Calculated properties

We ran r²SCAN+rVV10 on amorphous Ti$_{16.7}$Zr$_{12}$Si$_{4.7}$O$_{66.7}$ (remark: a learned potential made the glass; this method failed its lab check; its conductivities tend to be low) and found that its Allen-Feldman thermal conductivity at 300 K is 1.04 W/(m K) and its thermal diffusivity at 300 K is 0.419 mm²/s.

We ran r²SCAN+rVV10 on amorphous AsTeSe (atomic ratio As:Te:Se = 42:39:19) (remark: a learned potential made the glass; this method failed its lab check; its conductivities tend to be low) and found that its Allen-Feldman thermal conductivity at 300 K is 0.134 W/(m K) and its thermal diffusivity at 300 K is 0.105 mm²/s.

We ran r²SCAN+rVV10 on amorphous La$_{18.8}$Si$_{10.6}$Ta$_6$O$_{64.5}$ (remark: a learned potential made the glass; this method failed its lab check; its conductivities tend to be low) and found that its Allen-Feldman thermal conductivity at 300 K is 0.611 W/(m K) and its thermal diffusivity at 300 K is 0.294 mm²/s.

When amorphous Nb$_{18.6}$Ti$_{5.7}$Ba$_{4.1}$Si$_{3.2}$O$_{68.4}$ is calculated with r²SCAN+rVV10 (remark: a learned potential made the glass; this method failed its lab check; its conductivities tend to be low), the Allen-Feldman thermal conductivity at 300 K is 0.730 W/(m K) and the thermal diffusivity at 300 K is 0.347 mm²/s.

When amorphous Ti$_{30.6}$Pb$_{4.2}$O$_{65.3}$ is calculated with r²SCAN+rVV10 (remark: a learned potential made the glass; this method failed its lab check; its conductivities tend to be low), the Allen-Feldman thermal conductivity at 300 K is 1.02 W/(m K) and the thermal diffusivity at 300 K is 0.403 mm²/s.

When amorphous Zr$_{19.7}$Si$_{13.7}$O$_{66.7}$ is calculated with r²SCAN+rVV10 (remark: a learned potential made the glass; this method failed its lab check; its conductivities tend to be low), the Allen-Feldman thermal conductivity at 300 K is 0.812 W/(m K) and the thermal diffusivity at 300 K is 0.376 mm²/s.

When amorphous Y$_{28.1}$Al$_{5.8}$Hf$_{5.1}$O$_{61}$ is calculated with r²SCAN+rVV10 (remark: a learned potential made the glass; this method failed its lab check; its conductivities tend to be low), the Allen-Feldman thermal conductivity at 300 K is 0.901 W/(m K) and the thermal diffusivity at 300 K is 0.376 mm²/s.

When amorphous Sb36Te38Se26 is calculated with r²SCAN+rVV10 (remark: a learned potential made the glass; this method failed its lab check; its conductivities tend to be low), the Allen-Feldman thermal conductivity at 300 K is 0.166 W/(m K) and the thermal diffusivity at 300 K is 0.137 mm²/s.

We ran r²SCAN+rVV10 on amorphous Si82Zr18 oxynitride with 67% N (remark: a learned potential made the glass; this method failed its lab check; its conductivities tend to be low) and found that its Allen-Feldman thermal conductivity at 300 K is 1.06 W/(m K) and its thermal diffusivity at 300 K is 0.514 mm²/s.

We ran r²SCAN+rVV10 on amorphous Hf40Ta35Si25 oxide (remark: a learned potential made the glass; this method failed its lab check; its conductivities tend to be low) and found that its Allen-Feldman thermal conductivity at 300 K is 0.662 W/(m K) and its thermal diffusivity at 300 K is 0.298 mm²/s.

When amorphous Ca$_{16.1}$Si$_{15.3}$Al$_{8.8}$O$_{59.8}$ is calculated with r²SCAN+rVV10 (remark: a learned potential made the glass; this method failed its lab check; its conductivities tend to be low), the Allen-Feldman thermal conductivity at 300 K is 0.870 W/(m K) and the thermal diffusivity at 300 K is 0.425 mm²/s.

We ran r²SCAN+rVV10 on amorphous Si–O–N (35.5 at.% Si, 51.6 at.% O and 12.9 at.% N) (remark: a learned potential made the glass; this method failed its lab check; its conductivities tend to be low) and found that its Allen-Feldman thermal conductivity at 300 K is 0.987 W/(m K) and its thermal diffusivity at 300 K is 0.545 mm²/s.

We ran r²SCAN+rVV10 on amorphous GeSbTe (atomic ratio Ge:Sb:Te = 32:34:34) (remark: a learned potential made the glass; this method failed its lab check; its conductivities tend to be low) and found that its Allen-Feldman thermal conductivity at 300 K is 0.158 W/(m K) and its thermal diffusivity at 300 K is 0.123 mm²/s.

We ran r²SCAN+rVV10 on amorphous Si$_{24.8}$Ba$_{6.6}$P$_{3.5}$O$_{65}$ (remark: a learned potential made the glass; this method failed its lab check; its conductivities tend to be low) and found that its Allen-Feldman thermal conductivity at 300 K is 0.673 W/(m K) and its thermal diffusivity at 300 K is 0.380 mm²/s.

We ran r²SCAN+rVV10 on amorphous Si73Al27 oxynitride with 73% N (remark: a learned potential made the glass; this method failed its lab check; its conductivities tend to be low) and found that its Allen-Feldman thermal conductivity at 300 K is 1.39 W/(m K) and its thermal diffusivity at 300 K is 0.643 mm²/s.

When amorphous Ta$_{15.4}$La$_{7.7}$Nb$_{7.7}$O$_{69.2}$ is calculated with r²SCAN+rVV10 (remark: a learned potential made the glass; this method failed its lab check; its conductivities tend to be low), the Allen-Feldman thermal conductivity at 300 K is 0.662 W/(m K) and the thermal diffusivity at 300 K is 0.305 mm²/s.